DFT results

| compound | case | theory | remark | result |
|---|---|---|---|---|
| surface-hydroxylated α-Al₂O₃(0001) with bridge-bonded OH at an areal density of 15.3 nm⁻² | band of the O-H stretch of hydrogen-bonded OH bonded to two Al (the higher in wavenumber of 2 such; one mode per cell) at the reacting site before the step O-SiMe3* + TiCl4 → O-TiCl3* + SiMe3Cl (earlier: SiMe3(NMe2) binds at O-H and loses NMe2 as HNMe2), cell covering 1.4 square nanometres | rev-vdW-DF2 | - | average interatomic distance in the bonds that stretch 0.967 Å |
| a-InGaZnO₄ surface at a coverage of 6.9 OH/nm² | band of the Si-H stretch of SiH3 bonded to O (the 2nd highest in wavenumber of 3 such; one mode per cell) at the reacting site before the step O-SiH3* + H2O → O-SiH2(OH)* + H2 (earlier: SiH3(NiPr2) binds at O-H and loses NiPr2 as HNiPr2), cell covering 1.2 square nanometres | PBEsol | one small patch, and a learned potential made the glass | average interatomic distance in the bonds that stretch 1.504 Å |
| pristine Rh(111) slab | band of the Rh-O stretch of O bonded to Mo and Rh (2 modes per cell) at the reacting site after the step MoO2Cl2 → MoO2Cl* + Cl*, cell covering 1.0 square nanometres | rev-vdW-DF2 | the product may have lower forms | average interatomic distance in the bonds that stretch 2.115 Å |
| α-cristobalite SiO₂(101) slab bearing 4.9 single silanols (≡Si-OH) per square nanometer of surface | band of the symmetric N-C stretch of CH3 bonded to N (2 modes per cell) at the reacting site after the step O-Mo(NMe2)3* → O-MoH(NMe2)2* + MeN=CH2 (earlier: Mo(NMe2)4 binds at O-H and loses NMe2 as HNMe2), cell covering 1.6 square nanometres | PBEsol | the product may have lower forms | average interatomic distance in the bonds that stretch 1.455 Å |
| bare Si(100), with buckled dimers (p(2×2)) | band of the antisymmetric N-C stretch of CH3 bonded to N (mixed with the bend of CH bonded to two C and Hf; rock of CH3 bonded to N; the 3rd highest in wavenumber of 3 such; one mode per cell) at the reacting site after the step HfCp(NMe2)3 → Hf(C5H5)(NMe2)2* + NMe2*, 1.2 nm² cell | PBEsol | the product may have lower forms | average interatomic distance in the bonds that stretch 1.473 Å |
| β-Si3N4(0001) with 6.0 NH2 and 6.0 NH per nm² | band of the N-H stretch of weakly hydrogen-bonded NH bonded to two Si (2 modes per cell) at the reacting site before the step N-H* + B2H6 → N-B2H5* + H2, 1.5 nm² cell | PBEsol | - | average interatomic distance in the bonds that stretch 1.040 Å |
| bare β-Ga2O3(010) | band of the Hf-O stretch of O bonded to Ga and Hf (mixed with the Ga-O stretch of O bonded to Ga and Hf; one mode per cell) at the reacting site after the step HfCl4 → HfCl3* + Cl*, 1.4 nm² cell | rev-vdW-DF2 | other bonds also changed, which the equation doesn't show; the product may have lower forms | average interatomic distance in the bonds that stretch 1.882 Å |
| OH-covered monoclinic HfO₂(1̄11) (2.3 terminal OH nm⁻², 2.3 bridging OH nm⁻²) | band of the Hf-O stretch of O bonded to Hf and Mo (mixed with the Mo-O stretch of O bonded to three Hf and Mo; the higher in wavenumber of 2 such; one mode per cell) at the reacting site after the step O-MoO2Cl* + H2O → O-MoO2(OH)* + HCl (earlier: MoO2Cl2 binds at O-H and loses Cl as HCl), cell covering 1.3 square nanometres | r2SCAN+rVV10 | the product may have lower forms | average interatomic distance in the bonds that stretch 2.190 Å; bond-parallel Cartesian force constant k_∥ between the two bonded atoms 3.0 eV/Å²; proportion of the band due to the named motion 41 % |
| Ge(111) with 100% of its topmost atoms present as Ge–H (one H each) | band of the antisymmetric C-H stretch of CH3 bonded to Si (6 modes per cell) at the reacting site after the step Ge-H* + SiMe3(NMe2) → Ge-SiMe3* + HNMe2, cell covering 1.2 square nanometres | rev-vdW-DF2 | the product may have lower forms | average interatomic distance in the bonds that stretch 1.102 Å |
| MgO(111) covered with bridging OH at 13.1 per square nanometre | band of the symmetric N-C stretch of CH3 bonded to N (3 modes per cell) at the reacting site after the step O-H* + Hf(NMe2)4 → O-Hf(NMe2)3* + HNMe2, cell covering 0.9 square nanometres | PBEsol | the product may have lower forms | average interatomic distance in the bonds that stretch 1.445 Å |
| hydroxylated m-ZrO₂(001) with 7.5 bridging OH/nm² | band of the O-H stretch of hydrogen-bonded OH bonded to two Zr (4 modes per cell), cell covering 1.1 square nanometres | r2SCAN+rVV10 | - | average interatomic distance in the bonds that stretch 0.976 Å; bond-parallel Cartesian force constant k_∥ between the two bonded atoms 42.7 eV/Å²; hydrogen-to-oxygen distance in the hydrogen bond 2.06 Å |
| pristine Mo(110) slab | band of the symmetric Mo-F stretch of F bonded to three Mo (one mode per cell) at the reacting site before the step F* + SiMe3* → SiMe3F (earlier: SiMe3F dissociates at its bond to F), cell covering 1.1 square nanometres | r2SCAN+rVV10 | - | average interatomic distance in the bonds that stretch 2.185 Å; bond-parallel Cartesian force constant k_∥ between the two bonded atoms 5.6 eV/Å² |
| pristine Al(111) slab | band of the Si-Al stretch of Al bonded to two Al, C, N and Si (one mode per cell) at the reacting site after the step SiMe3* → SiMe2* + Me* (earlier: SiMe3(NMe2) dissociates at its bond to NMe2), cell covering 1.1 square nanometres | PBEsol | the product may have lower forms | average interatomic distance in the bonds that stretch 2.504 Å |
| pristine Ru(0001) slab | band of the C-H stretch of CH3 bonded to Ru and Si (the lower in wavenumber of 2 such; 2 modes per cell) at the reacting site before the step SiMe3* → SiMe2* + Me* (earlier: SiMe3(NMe2) dissociates at its bond to NMe2), cell covering 1.0 square nanometres | PBEsol | - | average interatomic distance in the bonds that stretch 1.156 Å |
| bare Ir(111) | band of the symmetric Ru-C stretch of CH bonded to two C and Ru (one mode per cell) at the reacting site after the step Ru(EtCp)2 → C14H17Ru* + H* (Ru(EtCp)2 dissociates at a C-H bond of an ethyl's CH3), 1.0 nm² cell | PBEsol | the product may have lower forms | average interatomic distance in the bonds that stretch 2.164 Å |
| AlN(0001) surface with 75% of the surface Al sites terminated by OH and 25% by H₂O | band of the Al-O stretch of OH bonded to Al (mixed with the bend of OH bonded to Al; motion of the slab's own bonds; the higher in wavenumber of 2 such; 2 modes per cell), cell covering 1.0 square nanometres | PBEsol | the slab has an unscreened polarization field | average interatomic distance in the bonds that stretch 1.773 Å |
| bare InP(110) | band of the C-H stretch of CH3 bonded to N (the lower in wavenumber of 2 such; one mode per cell) at the reacting site after the step SiMe3(NMe2) → SiMe3* + NMe2*, cell covering 1.5 square nanometres | PBEsol | the product may have lower forms | average interatomic distance in the bonds that stretch 1.116 Å |
| bare hexagonal La2O3(0001) | band of the antisymmetric N-C stretch of CH3 bonded to N (mixed with the rock of CH3 bonded to N; one mode per cell) at the reacting site after the step SiMe3(NMe2) → SiMe3* + NMe2*, 1.2 nm² cell | r2SCAN+rVV10 | the product may have lower forms | average interatomic distance in the bonds that stretch 1.451 Å; bond-parallel Cartesian force constant k_∥ between the two bonded atoms 18.7 eV/Å²; proportion of the band due to the named motion 60 % |